First-principles data

Q: What does r²SCAN give for Hg5Se4Te [P3m1] (-0.5% uniaxial strain along [0001])?
A: The mean atomic volume is 31 Å^3/atom.